Computed values

formula & space group & functional & result \\
\hline
Ga3P2As & I-4m2 & GFN1-xTB (tight binding) & elastic tensor component C44 42.80 GPa; Poisson's ratio (Voigt–Reuss–Hill average) 0.277; Vickers hardness (empirical model) 5.171 GPa; longitudinal sound speed in the polycrystalline material 5.157 km s⁻¹; speed of sound (shear waves, polycrystal) 2.865 km s⁻¹; Debye temperature from elastic constants 334.3 K \\
ZrFe2BaO6 & R3, rhombohedral & CHGNet 0.3.0 (machine-learned potential) & elastic tensor component C44 19.21 GPa; Poisson's ratio (Voigt–Reuss–Hill average) 0.359; longitudinal sound speed in the polycrystalline material 5.283 km s⁻¹; speed of sound (shear waves, polycrystal) 2.476 km s⁻¹; Debye temperature from elastic constants 352.9 K \\